Simulation summary

| compound | space group | theory | calculated widest DOS gap near the Fermi level EF [eV] | calculated HOMO-LUMO gap [eV] |
|---|---|---|---|---|
| Cs2GeP2 | Ibam | HSE06 | 1.928 | 1.928 |